Calculated properties

Compound, Symmetry, Case, Theory, Result
calcium acetylide-III, -, "N substituting for C (5-fold site), 1-in-16 replacement", r²SCAN, lattice constant a 7.251 Å; lattice constant b 3.803 Å; lattice constant c 7.261 Å; mean distance from the doped site to its nearest neighbour 1.179 Å; change in volume per atom -1.505 %
InGaSSe, R3m, "Co substituting for In (next to 1 Ga and 3 S), dopant: Co, 25%", r²SCAN+D3(BJ), lattice constant a 3.772 Å; lattice constant c 46.15 Å; mean distance from the doped site to its 4 nearest neighbours 2.234 Å; change in volume per atom -6.462 %
YInO3, P63cm, "Ti substituting for In, 1 in 6", r²SCAN, lattice constant a 6.265 Å; lattice constant c 12.24 Å; mean distance from the doped site to its 5 nearest neighbours 1.924 Å; change in volume per atom -0.971 %
Tl2GeS3, P-1, -, r²SCAN+rVV10, lattice constant a 6.656 Å; lattice constant b 6.698 Å; lattice constant c 8.388 Å
ScTeS, Cmcm, -, r²SCAN, lattice constant a 3.979 Å; lattice constant b 14.54 Å; lattice constant c 5.278 Å
Zr2Ti2N3, C2/m, -, r²SCAN, lattice constant a 10.71 Å; lattice constant b 3.158 Å; lattice constant c 5.309 Å; density 6.168 g/cm³; mean distance to the nearest neighbour 2.122 Å; β of the conventional cell 106.2 °
BZO, Imma, "K substituting for Ba, 1-in-8 replacement", GGA-PBEsol, lattice constant a 5.910 Å; lattice constant b 8.357 Å; lattice constant c 5.911 Å; mean distance from the doped site to its 12 nearest neighbours 3.019 Å; change in volume per atom 0.146 %
YPt3Ga4, P4/mmm, -, r²SCAN, lattice constant a 4.070 Å; lattice constant c 8.784 Å
Co3Pt5, P4/mmm, "Pd substituting for Pt (site 3 of 3), 10% Pd", r²SCAN, lattice constant a 2.705 Å; lattice constant c 15.11 Å; mean distance from the doped site to its 12 nearest neighbours 2.726 Å; change in volume per atom -0.223 %
GaAl7P7As, Cm, "Si substituting for Al (site 5 of 7), dopant: Si, 3.57%", r²SCAN, lattice constant a 25.42 Å; lattice constant b 3.890 Å; lattice constant c 6.714 Å; mean distance from the doped site to its 4 nearest neighbours 2.294 Å; change in volume per atom -0.610 %
PtIn2, Fm-3m, "Sn substituting for Pt, 6.25% Sn", r²SCAN, lattice constant a 6.437 Å; mean distance from the doped site to its 8 nearest neighbours 2.981 Å; change in volume per atom 1.554 %
Sr2CeO4, Pbam, -, GGA-PBEsol, lattice constant a 6.065 Å; lattice constant b 10.26 Å; lattice constant c 3.594 Å
Ge47Se, C2, -, r²SCAN, lattice constant a 14.29 Å; lattice constant b 16.87 Å; lattice constant c 11.05 Å
InSc3O6, Cm, "Zn substituting for Sc (site 1 of 3), dopant: Zn, 16.7%", r²SCAN, lattice constant a 11.79 Å; lattice constant b 3.205 Å; lattice constant c 6.860 Å; mean distance from the doped site to its 6 nearest neighbours 2.193 Å; change in volume per atom -0.277 %
In7As3Sb4, C2/m, "Hg substituting for In (next to 1 As and 5 Sb), 1 in 21", r²SCAN, lattice constant a 13.79 Å; lattice constant b 4.136 Å; lattice constant c 12.77 Å; mean distance from the doped site to its 6 nearest neighbours 3.012 Å; change in volume per atom -0.069 %
AgInGa4Te8, C2, -, r²SCAN, lattice constant a 8.736 Å; lattice constant b 11.89 Å; lattice constant c 8.742 Å; β of the conventional cell 90.26 °